Simulation summary

| formula | space group | method | ⟨d⟩ from the Ti site to its 6 NNs [Å] |
|---|---|---|---|
| Ge2TiTe4 | C2/m, No. 12 | r2SCAN | 2.808 |
| TiTa3C4 | C2/m | r2SCAN | 2.207 |
| TiPtO4 | P2/m, No. 10 | PBEsol | 1.963 |
| TiMoFe2As4 | Pm, No. 6 | r2SCAN | 2.570 |